ZrTaN [P4/nmm]; DFT-r2SCAN; shear modulus of elasticity: 111 GPa; E: 285 GPa